Simulation summary

orthorhombic YNiGa4 in Cmcm, crystal structure from r2SCAN, cell edges a, c, b in order of increasing length
functional: PBEsol + Boltzmann transport with a constant mean free path
remark: the same calculation in r2SCAN missed its lab check
single-band carrier concentration at 295 K from the absolute value of the mean RH: 2.86 ×10²² cm⁻³
μH(295 K) per nm of mean free path: 1.37 cm2/V·s

C14 SrMg2, r²SCAN geometry
functional: r2SCAN+SOC + Boltzmann transport with a constant mean free path
remark: the same calculation in r2SCAN missed its lab check
single-band carrier concentration at 295 K from the absolute value of the mean RH: 0.806 ×10²² cm⁻³
μH(295 K) per nm of mean free path: 3.80 cm2/V·s

YZnAl in P63/mmc, r2SCAN structure
functional: r2SCAN + Boltzmann transport with a constant mean free path
remark: this method missed its lab check; the bands' parts of the mean Hall coefficient nearly cancel, so unequal scattering could change even its sign
single-band carrier concentration at 295 K from the absolute value of the mean RH: 3.27 ×10²² cm⁻³
μH(295 K) per nm of mean free path: 1.23 cm2/V·s

hexagonal ZrOsGe in P-62m, r²SCAN geometry
functional: LAK + Boltzmann transport with a constant mean free path
remark: the same calculation in r2SCAN missed its lab check; so anisotropic that a polycrystal's value can lie far from the mean
single-band carrier concentration at 295 K from the absolute value of the mean RH: 1.29 ×10²² cm⁻³
μH(295 K) per nm of mean free path: 3.05 cm2/V·s

Hf2SnC MAX phase in P63/mmc, r2SCAN structure
functional: PBEsol + Boltzmann transport with a constant mean free path
remark: the same calculation in r2SCAN missed its lab check
single-band carrier concentration at 295 K from the absolute value of the mean RH: 4.45 ×10²² cm⁻³
μH(295 K) per nm of mean free path: 0.999 cm2/V·s

PtSn4 in Ccce, r2SCAN structure, axes c < a < b
functional: r2SCAN+SOC + Boltzmann transport with a constant mean free path
remark: the same calculation in r2SCAN missed its lab check
single-band carrier concentration at 295 K from the absolute value of the mean RH: 1.77 ×10²² cm⁻³
μH(295 K) per nm of mean free path: 1.24 cm2/V·s

tetragonal palladium(II) selenide (PdSe) in P4_2/m, r²SCAN geometry
functional: LAK + Boltzmann transport with a constant mean free path
remark: the same calculation in r2SCAN missed its lab check; its Fermi surface is small, so slight doping could change this greatly; it has a gap, or nearly one, in some functional, so may be no metal
single-band carrier concentration at 295 K from the absolute value of the mean RH: 0.0115 ×10²² cm⁻³
μH(295 K) per nm of mean free path: 4.82 cm2/V·s

cubic YPt2 in Fd-3m, r²SCAN geometry
functional: r2SCAN+SOC + Boltzmann transport with a constant mean free path
remark: the same calculation in r2SCAN missed its lab check
single-band carrier concentration at 295 K from the absolute value of the mean RH: 1.48 ×10²² cm⁻³
μH(295 K) per nm of mean free path: 1.76 cm2/V·s

orthorhombic Na2HgPb in Cmcm, r2SCAN-optimized geometry, lattice parameters a > b > c
functional: r2SCAN+SOC + Boltzmann transport with a constant mean free path
remark: the same calculation in r2SCAN missed its lab check; so anisotropic that a polycrystal's value can lie far from the mean
single-band carrier concentration at 295 K from the absolute value of the mean RH: 0.0980 ×10²² cm⁻³
μH(295 K) per nm of mean free path: 7.39 cm2/V·s

hexagonal cesium graphite (CsC8) in P6/mmm, r²SCAN geometry
functional: LAK + Boltzmann transport with a constant mean free path
remark: the same calculation in r2SCAN missed its lab check; so anisotropic that a polycrystal's value can lie far from the mean
single-band carrier concentration at 295 K from the absolute value of the mean RH: 1.31 ×10²² cm⁻³
μH(295 K) per nm of mean free path: 2.11 cm2/V·s

Al in Fm-3m, r2SCAN structure
functional: r2SCAN + Boltzmann transport with a constant mean free path
remark: this method missed its lab check
single-band carrier concentration at 295 K from the absolute value of the mean RH: 14.3 ×10²² cm⁻³
μH(295 K) per nm of mean free path: 0.823 cm2/V·s

Ca2Ag7 in Cmcm, r2SCAN structure, axes b < a < c
functional: PBEsol + Boltzmann transport with a constant mean free path
remark: the same calculation in r2SCAN missed its lab check
single-band carrier concentration at 295 K from the absolute value of the mean RH: 1.58 ×10²² cm⁻³
μH(295 K) per nm of mean free path: 2.35 cm2/V·s

monoclinic SrPd2Bi2 in P2_1/m, r2SCAN-relaxed structure, b < a < c
functional: r2SCAN+SOC + Boltzmann transport with a constant mean free path
remark: the same calculation in r2SCAN missed its lab check; without dispersion, so weakly bound layers or chains may lie too far apart; so anisotropic that a polycrystal's value can lie far from the mean
single-band carrier concentration at 295 K from the absolute value of the mean RH: 2.98 ×10²² cm⁻³
μH(295 K) per nm of mean free path: 0.900 cm2/V·s

cubic PdGa in P2_13, r²SCAN geometry
functional: LAK + Boltzmann transport with a constant mean free path
remark: the same calculation in r2SCAN missed its lab check
single-band carrier concentration at 295 K from the absolute value of the mean RH: 1.08 ×10²² cm⁻³
μH(295 K) per nm of mean free path: 3.66 cm2/V·s

tetragonal NbRh in P4/mmm, r²SCAN geometry
functional: r2SCAN + Boltzmann transport with a constant mean free path
remark: this method missed its lab check; the lattice has imaginary phonons at 295 K in one or more functionals
single-band carrier concentration at 295 K from the absolute value of the mean RH: 8.57 ×10²² cm⁻³
μH(295 K) per nm of mean free path: 1.25 cm2/V·s

cubic Ni2VGa in Fm-3m, r²SCAN geometry
functional: r2SCAN+SOC + Boltzmann transport with a constant mean free path
remark: the same calculation in r2SCAN missed its lab check; the lattice has imaginary phonons at 295 K in one or more functionals
single-band carrier concentration at 295 K from the absolute value of the mean RH: 2.41 ×10²² cm⁻³
μH(295 K) per nm of mean free path: 2.31 cm2/V·s

L12 TaRh3, r²SCAN geometry
functional: r2SCAN + Boltzmann transport with a constant mean free path
remark: this method missed its lab check; the bands' parts of the mean Hall coefficient nearly cancel, so unequal scattering could change even its sign
single-band carrier concentration at 295 K from the absolute value of the mean RH: 6.15 ×10²² cm⁻³
μH(295 K) per nm of mean free path: 1.02 cm2/V·s

LuCoC2 in Amm2, r2SCAN structure, axes a < b < c
functional: LAK + Boltzmann transport with a constant mean free path
remark: the same calculation in r2SCAN missed its lab check; so anisotropic that a polycrystal's value can lie far from the mean
single-band carrier concentration at 295 K from the absolute value of the mean RH: 4.35 ×10²² cm⁻³
μH(295 K) per nm of mean free path: 0.663 cm2/V·s

Heusler Pd2ScAl in Fm-3m, r2SCAN structure
functional: LAK + Boltzmann transport with a constant mean free path
remark: the same calculation in r2SCAN missed its lab check; the lattice has imaginary phonons at 295 K in one or more functionals
single-band carrier concentration at 295 K from the absolute value of the mean RH: 4.89 ×10²² cm⁻³
μH(295 K) per nm of mean free path: 1.33 cm2/V·s

tetragonal WNi4 in I4/m, r²SCAN geometry
functional: r2SCAN + Boltzmann transport with a constant mean free path
remark: this method missed its lab check
single-band carrier concentration at 295 K from the absolute value of the mean RH: 6.10 ×10²² cm⁻³
μH(295 K) per nm of mean free path: 0.844 cm2/V·s

cubic Li2AuIn in F-43m, r²SCAN geometry
functional: r2SCAN + Boltzmann transport with a constant mean free path
remark: this method missed its lab check
single-band carrier concentration at 295 K from the absolute value of the mean RH: 9.98 ×10²² cm⁻³
μH(295 K) per nm of mean free path: 0.635 cm2/V·s

tetragonal Ti2ReB2 in P4/mbm, r²SCAN geometry
functional: PBEsol + Boltzmann transport with a constant mean free path
remark: the same calculation in r2SCAN missed its lab check; so anisotropic that a polycrystal's value can lie far from the mean
single-band carrier concentration at 295 K from the absolute value of the mean RH: 5.87 ×10²² cm⁻³
μH(295 K) per nm of mean free path: 0.590 cm2/V·s

Na2Au in I4/mcm, r2SCAN structure
functional: r2SCAN+SOC + Boltzmann transport with a constant mean free path
remark: the same calculation in r2SCAN missed its lab check; so anisotropic that a polycrystal's value can lie far from the mean
single-band carrier concentration at 295 K from the absolute value of the mean RH: 4.03 ×10²² cm⁻³
μH(295 K) per nm of mean free path: 0.972 cm2/V·s

KAu5 in P6/mmm, r2SCAN structure
functional: r2SCAN + Boltzmann transport with a constant mean free path
remark: this method missed its lab check
single-band carrier concentration at 295 K from the absolute value of the mean RH: 2.11 ×10²² cm⁻³
μH(295 K) per nm of mean free path: 1.71 cm2/V·s

CaCu5-type LaCu5, r²SCAN geometry
functional: LAK + Boltzmann transport with a constant mean free path
remark: the same calculation in r2SCAN missed its lab check; so anisotropic that a polycrystal's value can lie far from the mean
single-band carrier concentration at 295 K from the absolute value of the mean RH: 2.10 ×10²² cm⁻³
μH(295 K) per nm of mean free path: 2.91 cm2/V·s

RbBi2 in Fd-3m, r2SCAN structure
functional: PBEsol + Boltzmann transport with a constant mean free path
remark: the same calculation in r2SCAN missed its lab check; without dispersion, so weakly bound layers or chains may lie too far apart
single-band carrier concentration at 295 K from the absolute value of the mean RH: 10.2 ×10²² cm⁻³
μH(295 K) per nm of mean free path: 0.408 cm2/V·s

orthorhombic Ba3Pb5 in Cmcm, r2SCAN-relaxed structure, b < a < c
functional: r2SCAN+SOC + Boltzmann transport with a constant mean free path
remark: the same calculation in r2SCAN missed its lab check
single-band carrier concentration at 295 K from the absolute value of the mean RH: 0.722 ×10²² cm⁻³
μH(295 K) per nm of mean free path: 1.63 cm2/V·s

AlB2-type vanadium diboride in P6/mmm, r²SCAN geometry
functional: LAK + Boltzmann transport with a constant mean free path
remark: the same calculation in r2SCAN missed its lab check
single-band carrier concentration at 295 K from the absolute value of the mean RH: 25.2 ×10²² cm⁻³
μH(295 K) per nm of mean free path: 0.345 cm2/V·s

orthorhombic RuAl6 in Cmcm, r2SCAN-relaxed structure, b < a < c
functional: PBEsol + Boltzmann transport with a constant mean free path
remark: the same calculation in r2SCAN missed its lab check; so anisotropic that a polycrystal's value can lie far from the mean
single-band carrier concentration at 295 K from the absolute value of the mean RH: 2.37 ×10²² cm⁻³
μH(295 K) per nm of mean free path: 1.09 cm2/V·s

hexagonal ScAuAl in P-62c, r²SCAN geometry
functional: r2SCAN + Boltzmann transport with a constant mean free path
remark: this method missed its lab check; so anisotropic that a polycrystal's value can lie far from the mean
single-band carrier concentration at 295 K from the absolute value of the mean RH: 0.525 ×10²² cm⁻³
μH(295 K) per nm of mean free path: 4.46 cm2/V·s

theta-CuGa2 in P4/mmm, r²SCAN geometry
functional: r2SCAN+SOC + Boltzmann transport with a constant mean free path
remark: the same calculation in r2SCAN missed its lab check
single-band carrier concentration at 295 K from the absolute value of the mean RH: 52.2 ×10²² cm⁻³
μH(295 K) per nm of mean free path: 0.119 cm2/V·s

cubic Re3As7 in Im-3m, r²SCAN geometry
functional: LAK + Boltzmann transport with a constant mean free path
remark: the same calculation in r2SCAN missed its lab check; the mean Hall coefficient's sign depends on the scattering that is assumed
single-band carrier concentration at 295 K from the absolute value of the mean RH: 0.585 ×10²² cm⁻³
μH(295 K) per nm of mean free path: 2.53 cm2/V·s